With PET-MAD-S 1.6 (machine-learned potential), we obtain for Mg4ZnO5 [R-3m] (at 3 GPa) a mean lattice thermal conductivity at 300 K of 15.96 W/(m K), a lattice thermal conductivity across the c axis at 300 K of 19.25 W/(m K), a lattice thermal conductivity along the c axis at 300 K of 9.376 W/(m K) and a mean lattice thermal conductivity at 300 K with a single isotope of each element of 16.99 W/(m K).

Calculations on TiSiC2 [R3m, rhombohedral] (at 3 GPa) with PET-OMat-S (machine-learned potential) yield a mean lattice thermal conductivity at 300 K of 86.99 W/(m K), a lattice thermal conductivity across the c axis at 300 K of 103.8 W/(m K), a lattice thermal conductivity along the c axis at 300 K of 53.48 W/(m K) and a mean lattice thermal conductivity at 300 K with a single isotope of each element of 94.47 W/(m K).

Calculations on Al3BP4 [Amm2] with PET-MAD-S 1.6 (machine-learned potential) yield a mean lattice thermal conductivity at 300 K of 45.59 W/(m K) and a mean lattice thermal conductivity at 300 K with a single isotope of each element of 45.74 W/(m K).

Calculations on wurtzite CdS [P63mc] (-2% uniaxial strain along [0001]) with PET-OMat-S (machine-learned potential) yield a mean lattice thermal conductivity at 300 K of 15.29 W/(m K), a lattice thermal conductivity across the c axis at 300 K of 15.11 W/(m K), a lattice thermal conductivity along the c axis at 300 K of 15.65 W/(m K) and a mean lattice thermal conductivity at 300 K with a single isotope of each element of 16.01 W/(m K). Experimentally, unstrained CdS (greenockite, P63mc) has a thermal conductivity of 14 W/(m K) (in the basal plane). Experimentally, unstrained CdS (wurtzite, P63mc) has a thermal conductivity of 0.16 W/(cm K) (298 K) and a thermal conductivity of 0.2 W/(cm K) (along c).